Crystal & Symmetry & System & Functional & Calculated band gap E$_g$ [eV] \\
\hline
ZnCuP$_2$O$_7$ & C2, monoclinic & - & HSE06 & 3.5 \\
PtSCl$_2$ & P-1, triclinic & (100) plane strained biaxially by -1.2% & DD-RSH-CAM & 3.5 \\
AgCs$_2$GeBr$_5$Cl & I4mm, tetragonal & in the unit cell of Cs$_2$AgPbBr$_5$Cl & HSE03 & 0.0 \\
Pt$_2$CoFe$_3$ & C2/m, monoclinic & - & PBEsol & 0.0 \\
CuAsSe$_4$ & I4$_1$md, tetragonal & - & HSE06 & 0.0 \\
Ag$_{12}$NbZrSb$_2$ & I4/mmm, tetragonal & in the unit cell of ZrNbPd$_{12}$Sb$_2$ & HSE06 & 0.0 \\
AlGaMgSe$_2$TeS & P1, triclinic & - & TPSSh & 2.7 \\
C$_7$H$_3$F$_2$N & P2$_1$/m, monoclinic & at p = 6 GPa & HSE06+D3 & 4.0 \\